Computed values

When KBe2(BO3)F2 (R32) is measured, the size of the birefringence is 0.08 (single crystal, at 200 nm). At the crystal optics for second-harmonic generation (r2SCAN's bands, shifted to HSE06's gap) level, KBe2(BO3)F2 [R32] (wavelength: 1064) shows a birefringence at 1064 nm of 0.073 and a shortest phase-matched harmonic of 161 nm.

At the crystal optics for second-harmonic generation (r2SCAN's bands, shifted to HSE06's gap) level, LiPb2NbO5 [P4mm] (wavelength: 1064) shows a birefringence at 1064 nm of 0.025.

According to crystal optics for second-harmonic generation (r2SCAN's bands, shifted to HSE06's gap), KSi2BS6 [P1] (wavelength: 1064) has a birefringence at 1064 nm of 0.055 and a shortest phase-matched harmonic of 578 nm.